Q: What does TASK give for CdCu₂SiSe₄ [I4̄2m, #121]?
A: The hole effective mass (harmonic mean over directions) is 0.463 m0.

Task: estimate the BEEF-vdW result for Cu₂CeLa₃O₈ [Amm2, #38] (P = 2 GPa).
Answer: net spin moment 0.01 μB/atom